Calculated properties

Within r2SCAN+rVV10 on rescaled rev-vdW-DF2 geometries, inward diffusion of O at the Ru(10-11) surface (the most weakly bound atom of an adsorbed layer of 15.1 O atoms/nm² (10 per cell), with the others left on the surface, from its most stable site on the surface to that up to 2.15 Å deep) (remark: not checked against measurements; a lower route may have been missed; the highest saddle may be that of a move along the surface) is found to have an overall barrier (without zero-point energy) of 2.15 eV.

Within RPBE//r2SCAN+rVV10, the reaction N-Si(NCO)3* + NH3 → N-Si(NCO)2(NH2)* + HNCO (co-reactant's ligand exchange; following N-H* + Si(NCO)4 → N-Si(NCO)3* + HNCO; the grafted Si is bonded to one NH of the surface) on β-Si3N4(0001) slab with 6.0 NH2 and 6.0 NH surface sites per nm² (simulation cell of area 1.50 nm²) (remark: r2SCAN+rVV10 missed its lab check on barriers; a higher saddle may lie on the way; other bonds change too) is found to have an overall barrier (largest rise from any state to a later one, desorption included) of 0.83 eV.